- HfSrP2O8 in No. 164: PBEsol bulk modulus 76 GPa
- MoVTa10 in No. 139: PBEsol bulk modulus 210 GPa
- Cu4SrBa in No. 191: PET-OMat-S (machine-learned potential) bulk modulus 40 GPa
- Pt2CoSc3 in No. 123: PBEsol bulk modulus 142 GPa